When a surface W atom (bonded to 10 W, and to Cl and Ti of the adsorbate; level with the adsorbate-free surface's top heavy atom; one of 4 alike) beside intact adsorbed TiCl4 on W(110) (clean surface) (θ = 0.88 nm⁻²) is calculated with r2SCAN ΔSCF on r2SCAN+rVV10 geometries (remark: its lab check passed, but had no case like this; at best metastable, as a reacted form is lower), the W 4f7/2 BE (vs. EF, one-point calibration to experiment) is 31.20 eV, the W 4f7/2 relative binding energy (substrate line set to zero) is -0.19 eV, the W 4f7/2 BE shift from the substrate line (initial-state part only) is -0.08 eV and the final-state contribution to the W 4f7/2 core-level shift relative to the substrate peak is -0.11 eV.
When near-interfacial V_O in an amorphous Al2O3/SiO2 bilayer, both layers amorphous (0.5 Å into the a-SiO2 from interface 1) is calculated with DFT-HSE06 (remark: one site in one model; one charge is only metastable; the defect moves or rebonds away from this site; this method missed its lab check), the 0/-1 trap level above the valence band edge of amorphous Al2O3 is 6.41 eV.
We ran optB86b-vdW on r2SCAN geometries on an interstitial Sn atom (Sn_i) in Pd2Si in P-62m (remark: not checked against measurements; a lower, disordered structure isn't counted) and found that its solution energy of Sn relative to bulk Sn is 0.70 eV.
We ran rev-vdW-DF2 on monolayer boron phosphide on a polar monolayer of α-In2Se3-type Ga2S3 (2×2 on √3×√3 cells, rotated by 30°, the polar layer strained to fit, the polar layer's dipole towards boron phosphide, which lies on its fourfold side) (remark: not checked against measurements; this method probably binds layers somewhat too strongly) and found that its interlayer binding energy is 14.86 meV Å⁻².
When Ar_i migration in Ni2Al3 in P-3m1 (2D migration within the (001) plane, highest saddle point, Ar with 8 Al + 4 Ni neighbours, host Al relaxed off-site) is calculated with DFT-r2SCAN, the shortest argon-aluminum distance is 2.44 angstrom, the shortest argon-nickel distance is 2.55 angstrom and the Ar offset from the closest perfect-lattice Al position (a vacancy) is 1.87 angstrom.
We ran HSE06 on r2SCAN geometries on an O atom (bonded to 1 In and 3 Ga; 2.87 Å from the defect) at an O vacancy holding one H (charge -1; as H on metal; the missing O was bonded to 3 Ga and 1 Zn; nearest metals Ga at 1.5 Å, Ga at 1.8 Å, Zn at 2.2 Å, Ga at 2.4 Å and Zn at 3.4 Å) in amorphous indium gallium zinc oxide with an atomic ratio of In:Ga:Zn = 1:4:1 (remark: such values missed their lab check; a learned potential made the glass; it may ionize in a larger cell; metals trap two of the electrons, and in HSE06 such forms are almost never as stable as charge +1) and found that its oxygen-17 quadrupolar coupling C_Q is 2.97 MHz.
When an isolated 1.13 nm thick (111) slab of Pt in Fm-3m (5 layers of atoms, upper face decorated with ordered oxygen adatoms (7.5 nm⁻²), J ∥ [10-1], T = 300 K) is calculated with RPBE on rescaled PBEsol geometries (remark: not checked against measurements), the Sharvin conductance per unit width with EF shifted by -0.2 eV is 19.1 G₀/nm, the Sharvin conductance per unit width with EF shifted by -0.1 eV is 18.4 G₀/nm, the Sharvin conductance per unit width with EF shifted by +0.1 eV is 14.4 G₀/nm and the Sharvin conductance per unit width with EF shifted by +0.2 eV is 13.2 G₀/nm.
When the vacancy-Y pair (V_N–Y_Al) in 2H-AlN (charge 0, spin 1/2, about Cs symmetry, nucleus: Al with 4 N at 1.88 to 1.93 Å, 4.78 Å from the atom with the most spin) is calculated with DFT-HSE06, the ²⁷Al quadrupolar coupling constant is 3.95 MHz, the electric field gradient asymmetry parameter is 0.24, the N↑ − N↓ in the atom's Voronoi cell is 0.007 electrons, the s-orbital spin population in the atom's PAW sphere is 0.001 electrons, the site-projected net spin of p character (PAW sphere) is 0.002 electrons and the Nd↑ − Nd↓ in the atom's PAW sphere is 0.001 electrons.
We ran r2SCAN+rVV10//rev-vdW-DF2 on the formation of Ta(NH2)(HI)* from Ta(NH3)I* on the N-terminated (10-11) facet of ε-phase TaN (remark: this method puts whole depositions too far uphill) and found that its energy of reaction with all species adsorbed separately is 1.33 eV.
We ran harmonic transition-state theory on r2SCAN+rVV10//rev-vdW-DF2 on the reaction Rh(hfac)(CO)2* → Rh(CO)2* + hfac* on Rh(111) precovered with 4.5 C2H5 per nm² (1.57 nm² cell, hfac: hexafluoroacetylacetonate) (remark: the same calculation in rev-vdW-DF2 missed its lab check on clean surfaces' barriers; the slab's lower magnetic state isn't used; may be too fast, as any rise to the separated fragments isn't counted) and found that its 200 °C forward rate constant, log10(k/s⁻¹) is -6.7, its 300 °C forward rate constant, log10(k/s⁻¹) is -3.6, its 400 °C forward rate constant, log10(k/s⁻¹) is -1.3 and its log10(sr) at 300 °C, with sr the reactive sticking coefficient without blocking by the layer is 0.0.
We ran DFT-HSE06 on Ca on Hf's site next to interstitial Cu in monoclinic HfO2 in P21/c (charge +2, spin 1/2, about C1 symmetry, nucleus: Ca with 7 O at 2.18 to 2.39 Å and 1 Cu at 2.56 Å, part of the defect, 2.37 Å from the atom with the most spin) and found that its ⁴³Ca quadrupolar coupling constant CQ is -2.51 MHz, its electric field gradient asymmetry parameter is 0.44, its N↑ − N↓ in the atom's Voronoi cell is 0.007 electrons, its s-orbital spin population in the atom's PAW sphere is 0.001 electrons, its site-projected net spin of p character (PAW sphere) is 0.002 electrons and its Nd↑ − Nd↓ in the atom's PAW sphere is 0.003 electrons.
We ran DFT-r2SCAN on Ti on Si's site near the interface of pseudomorphic Si0.75Ge0.25 on Si(001) (2.1 Å into the Si0.75Ge0.25 from interface 1, site bonded to 4 Si) (remark: one site in one model) and found that its energy of the 0/-1 transition level relative to the valence-band edge of Si0.75Ge0.25 is 0.49 eV.
When F on O's site in amorphous In-Zn oxide (In:Zn = 1:2) (at an O site originally bonded to Zn at 1.95 Å, Zn at 2.03 Å, In at 2.12 Å, In at 2.51 Å) is calculated with DD-PBE0 (remark: a learned potential made the glass; not checked against measurements; one site in one model), the Fermi level, counted upwards from the conduction band minimum, at which the ion takes two electrons and parts into a neutral O vacancy and a distant ion (charge +1) is 0.32 eV.
When the (100) surface of InP in F-43m (20.7 Å slab, relaxed in the 1×1 cell, cut between atomic planes 1.48 Å apart, with P outermost on one side and In on the other, on the side cut with In outermost, for the P atom 1.32 Å below the outermost atom) is calculated with DFT-r2SCAN (remark: the clean faces are a reconstruction, which may need heat to form; may depend on the slab's thickness), the out-of-plane displacement Δz from the bulk site (positive outward) is 0.06 angstrom, the in-plane displacement from the bulk position is 0.01 angstrom, the partial charge from Bader analysis is -0.97 e, the shortest phosphorus-indium distance is 2.582 angstrom and the atomic moment μat is 0.06 μ_B.
We ran HISS on vanadium replacing Ga in zincblende GaP in F-43m (M_tot = 2 μ_B at q = 0, M_tot = 3 μ_B at q = -1) (remark: such barriers missed their lab check, and real ones can be far lower) and found that its activation barrier for capture of an electron at charge 0, Marcus model is 0.57 eV and its Marcus activation energy for hole capture by the defect in charge state -1 is 2.40 eV.
We ran r2SCAN+rVV10 on the band of the O-H stretch of weakly hydrogen-bonded OH bonded to Si (one mode per cell) at the reacting site after the step O-H* + HfCl4 → O-HfCl3* + HCl on Si(111), with one OH on each top Si atom (1.2 nm² cell) (remark: not checked against measurements; an idealized termination; the product may have lower forms) and found that its out-of-plane IR intensity per cell is 130 km/mol.
When the Be-Be pair (Be_i–Be_Ga) in wurtzite GaN (charge +1, atom: N with 2 Be at 1.77 to 1.85 Å and 3 Ga at 2.01 to 2.05 Å, 1.8 Å from the defect) is calculated with DFT-r2SCAN, the ground-state Bader charge of N is -1.92 e and the Δq_Bader(N) relative to the pristine bulk is -0.31 e.
When N on O's site near the interface of SiO2 on the polar faces of GaN (1.2 Å into the amorphous SiO2 from interface 2, the N face, (000-1), of GaN against SiO2, at a site bonded to 2 Si) is calculated with DFT-HSE06 (remark: one site in one model; includes a wider rearrangement of the stack; not converged with the cell's size; this method missed its lab check; includes rebonding), the mass-weighted displacement ΔQ between charge states +1 and -1 is 12.3 amu^½ Å.
We ran DFT-r2SCAN on interfacial Zr at coincident Cu(111)/w-AlN(0001) (Al-terminated) (0.72 nm² of interface per solute atom, surface cell ratio 13:9, relative rotation 13.9°, residual AlN strain -2.2% / -2.2%) (remark: not checked against measurements; an idealized interface, with no sites tried inside the AlN) and found that its lowest segregation energy, referenced to a substitutional site in bulk Cu (negative values favour segregation) is -0.48 eV.
When Mg replacing C (Mg_C) in 3C-SiC (zero net charge, vacancy-interstitial-type complex with magnesium off-center, concentration 1x10^20 cm^-3) is calculated with r2SCAN + T-matrix and Boltzmann transport (remark: this method missed its lab check; may not be converged in the phonon mesh), the lattice thermal conductivity κL at room temperature in the mass-only approximation for defect scattering is 452 W m⁻¹ K⁻¹ and the κ_lat at room temperature with the defect modeled as a pure force-constant perturbation is 188 W m⁻¹ K⁻¹.
When the Zn-N pair (Zn_Ga–N_As) in zincblende GaAs in F-43m (lowest formation energy configuration for each q) is calculated with DFT-r2SCAN, the relaxation volume for q = -1, EF at the VBM is -30.3 Å³, the ΔV_rel (q = -1, EF = EC) is -48.0 Å³, the biaxial strain coefficient of the formation energy ((001) plane, tensile strain positive) in charge state -1, Fermi energy at the valence-band maximum is 157 meV/%, the minimum ∂E_form/∂ε over orientations, uniaxial tension along [110] with lateral relaxation, charge state -1, Fermi level at Ev is 73 meV/% and the upper limit over orientations of the formation energy vs. tensile strain slope, uniaxial stress along [110], charge -1, Fermi energy at the valence band edge is 81 meV/%.
We ran DFT-HSE06 on Os on Si's site in α-quartz SiO2 in P3221 (charge +2, spin 1, about C2 symmetry, nucleus: O with 1 Si at 1.74 Å and 1 Os at 1.78 Å, 1.78 Å from the atom with the most spin, mean of 2 alike) (remark: the ground state is unsure) and found that its oxygen-17 hyperfine interaction tensor eigenvalue closest to zero is 10.4 MHz, its ¹⁷O principal hyperfine coupling constant (middle by magnitude) is -17.3 MHz, its oxygen-17 hyperfine interaction tensor eigenvalue farthest from zero is -29.7 MHz and its A_iso^core(¹⁷O) is 16.5 MHz.
We ran DFT-PBEsol on Mo randomly substituted for Hf in HfN in Fm-3m (12.0 defects per 100 lattice sites, i.e. 24% of the Hf sublattice) and found that its r.m.s. atomic displacement √⟨u²⟩ relative to the lattice sites is 0.10 angstrom and its maximum principal strain of any cell against the equal-volume ideal crystal, uncertainty up to 2 percentage points is 0.4 %.
When an adlayer of cod on Al/Cu-terminated θ-CuAl2(101) (1.41 nm² cell, cod: 1,5-cyclooctadiene) is calculated with rev-vdW-DF2 (remark: not checked against measurements; the surface itself rearranges; a forced packing, past saturation), the mean adsorption energy per adsorbate at 5.0 per nm² (negative values mean binding) is 1.78 eV.
We ran HSE06 on r2SCAN geometries on a Ga atom (bonded to 4 O; 3.42 Å from the defect) at interstitial H (charge -1; as a hydroxyl; nearest metals Ga at 2.4 Å, In at 2.6 Å, Ga at 2.6 Å, Ga at 2.9 Å and In at 3.2 Å) in amorphous indium gallium oxide with an atomic In:Ga ratio of 1:5 (remark: such values missed their lab check; a learned potential made the glass; metals trap two of the electrons, and in HSE06 such forms are almost never as stable as charge +1; includes a lasting rearrangement of the glass) and found that its ⁷¹Ga quadrupolar coupling constant C_Q is -10.0 MHz.
When an O atom (neighbours In at 2.15 Å (which has 6 O), In at 2.16 Å (5 O), In at 2.22 Å (6 O), Zn at 2.39 Å (5 O)) in amorphous In-Zn oxide (In:Zn = 2:1) (defect-free, quenched sample 5, 1 eV broadening, energy scale calibrated to ZnO's measured peak) is calculated with r2SCAN with half a core hole (remark: not checked against measurements; a learned potential made the glass), the O K-edge absorption cross section at the 1st of 3 peaks is 1.15 Mb, the σ_peak (O K-edge, 2nd of 3 peaks) is 0.85 Mb and the absolute height of the 3rd of 3 oxygen K-edge absorption peaks is 0.52 Mb.
We ran LAK on r2SCAN geometries on an O atom (bonded to 1 In and 3 Zn; 2.53 Å from the defect) at an O vacancy holding two H (charge 0; as two H on metals; the missing O was bonded to 2 In and 2 Zn; nearest metals Zn at 2.1 Å, Zn at 2.1 Å, In at 2.2 Å, In at 2.8 Å and Zn at 3.2 Å) in amorphous In-Zn oxide (In:Zn = 1:5) (remark: such values missed their lab check; a learned potential made the glass) and found that its oxygen-17 quadrupolar coupling C_Q is 2.07 MHz.
We ran r2SCAN+rVV10 on a stack of α-In2Se3 (fourfold side up), α-In2Se3 (fourfold side down) and α-In2Se3 (fourfold side down) (bottom to top) in AcBbA CaAbC BcCaB stacking (site letters run upward through the stack, cations lowercase and anions uppercase) (remark: not checked against measurements; rough, as the gap is nearly or fully closed) and found that its fraction of the CBM state localized on layer 2 from the bottom is 51 % and its fraction of the CBM state localized on layer 3 from the bottom is 5 %.
We ran optB88-vdW//rev-vdW-DF2 on MoO2Br2* → MoO2Br* + Br* on Cl-precovered, Si-terminated tetragonal MoSi2(112) (8.1 Cl/nm²) (slab area 1.24 × 10⁻¹⁴ cm² per cell) (remark: the same calculation in rev-vdW-DF2 missed its lab check on clean surfaces' barriers; the surface itself rearranges; an adsorbed state may be short-lived; the layer has a lower arrangement that the search missed; the barrier may be far too high, as the path may not begin at the reactant's lowest pose; the saddle has no imaginary mode on a rigid slab; the layer rearranges into a higher form than its reference, and a lower one may exist; may include a further rebuilding of the surface) and found that its activation barrier relative to the adsorbed reactant is 1.57 eV.
When wurtzite AlN with 8.33% Zn and 8.33% Hf on the cation sublattice (film orientation (0001), +3% biaxial strain, single quasi-random Al40Zn4Hf4N48 supercell, lowest unconstrained path located for switching 48 formula units) is calculated with DFT-r2SCAN (remark: not checked against measurements), the ferroelectric switching barrier is 68.4 meV per formula unit.
We ran HSE06 on r2SCAN geometries on an O atom (neighbours Ga at 1.91 Å (which has 4 O), Ga at 2.02 Å (6 O), In at 2.16 Å (4 O), In at 2.29 Å (6 O); 2.45 Å from the defect) at interstitial H (charge -1; as H on metal; nearest metals Ga at 1.7 Å, In at 2.1 Å, In at 2.1 Å, In at 2.9 Å and Ga at 3.2 Å) in amorphous indium gallium zinc oxide with an atomic ratio of In:Ga:Zn = 3:2:1 (remark: such values missed their lab check; a learned potential made the glass; usually not the lowest form at this charge; the sign means little, as η is near 1) and found that its oxygen-17 quadrupolar coupling C_Q is 2.34 MHz and its quadrupolar asymmetry parameter ηQ is 0.85.
We ran DFT-r2SCAN on the Si-Al pair (Si_Hf–Al_Si) in HfSiO4 in I41/amd (q = -1) (remark: such values missed their lab check; the frozen core may make Si's shifts 10 to 20% too large) and found that its initial-state shift in Si 2p core-electron binding energy (ΔCEBE) from its perfect-crystal value, for a single atom 1.7 Å from the defect center is 2.07 eV, its initial-state shift in Si 2p core-electron binding energy (ΔCEBE) from its perfect-crystal value, for a single atom 3.1 Å from the defect center is -0.88 eV and its initial-state shift in Si 2p core-electron binding energy (ΔCEBE) from its perfect-crystal value, for a single atom 3.9 Å from the defect center is 0.16 eV.